Simulation summary

## amorphous Zn57Ga32Hf11 oxide
r2SCAN+rVV10 results
remark: a learned potential made the glass
density: 6.126 g/cm³
Young's modulus: 107.054 GPa
mean coordination of the cations: 4.612
mean bond length: 1.978 Å
formation energy: -2.024 eV/atom

## a-SbSeS (atomic ratio Sb:Se:S = 40:47:13)
r2SCAN+rVV10 results
remark: a learned potential made the glass; this method failed its lab check; its conductivities tend to be low
Allen-Feldman thermal conductivity (100 K): 0.163 W/(m K)
Allen-Feldman thermal conductivity (150 K): 0.175 W/(m K)
Allen-Feldman thermal conductivity (200 K): 0.180 W/(m K)
Allen-Feldman thermal conductivity (250 K): 0.183 W/(m K)
Allen-Feldman thermal conductivity (400 K): 0.185 W/(m K)
Allen-Feldman thermal conductivity (500 K): 0.186 W/(m K)